Simulation summary

We ran SevenNet-l3i5 (machine-learned potential) on Cu₂PN₂Br (P-6m2) (remark: doubtful: it relaxed to a cell whose proportions differ from the given one's by over 8%) and found that its formation enthalpy is 0.82 eV per atom.